Formula & Space group & System & Functional & Electron affinity [eV] \\
\hline
LaH$_2$Cl & R$\bar{3}$m, no. 166 & 2D sheet, 3 layers & r²SCAN+D4 & 3.85 \\
Cs$_2$LiIrBr$_6$ & P$\bar{3}$m1, no. 164 & (11$\bar{2}$0) facet, 14.9 Å film & LDA & 3.87 \\
SrS3 & - & (100) film, about 13 Å thick & vdW-DF-cx & 4.14 \\
(111) Br6Cs2U surface & Fm-3m & 6.4 Å thick layer & HISS & 2.86 \\
ScBiSe3 & P21/m & (100) surface, 13.0 Å film & BEEF-vdW & 5.43 \\
ZrSnS$_2$Se$_2$ & C2/m, no. 12 & 2D sheet, 1 layer & r²SCAN+D3(BJ) & 6.19 \\
CsMnVCl$_6$ & P312, no. 149 & (11$\bar{2}$0) facet, 9.5 Å film & PBEsol & 5.26 \\
Cu$_4$ZrS$_4$ & I$\bar{4}$2m, no. 121 & (001) facet, 5.3 Å film & r²SCAN & 3.87 \\
K$_2$TeBr$_4$I$_2$ & C2/m, no. 12 & (001) facet, 19.3 Å film & HSE06 & 3.73 \\
CdSnSCl2 & Cmcm, No. 63 & two-dimensional structure, 1-layer-thick film & r²SCAN & 2.99 \\
Be$_3$ZnCd$_2$Se$_3$Te$_3$ & P31m, no. 157 & (10$\bar{1}$0) facet, 18.3 Å film & sX-LDA & 3.70 \\
CaZrO3 & R3c & (11-20) surface, 11.3 Å film & HSE06 & 1.65 \\